Calculated properties

When a substitutional nitrogen impurity (N_O) in amorphous InGaZnO4 (charge 0, with N bonded to Ga at 1.87 Å, Ga at 1.89 Å, Zn at 1.93 Å) is calculated with DFT-r2SCAN (remark: a learned potential made the glass), the Bader charge of that N is -1.16 e.